- Fe2CoNi3(10-10) surface [P-3m1], 8.5 Å film: r2SCAN meta-GGA magnetization M 1.63 μ_B/atom
- delafossite AgAlO2 [R-3m], S substitutional on O (S_O), 1 in 26: DFT-LDA (remark: doubtful: it includes the strain energy of another functional's geometry) substitution energy E_sub 4.16 eV
- Mg2Sc6N [Fm-3m]: DFT-LDA density of states within about 0.2 eV of the Fermi energy 1.229 states/eV per atom
- MgAl2Se4 [I-42m], Cl substituting for Se, 1 in 20: DFT (PBEsol) substitution energy E_sub 0.97 eV